DFT results

compound  symmetry  case  theory  calculated E_LUMO − E_HOMO [eV]
KZnBi  P4/nmm  Ga substituting for Zn, 12.5% Ga  MS2  0.000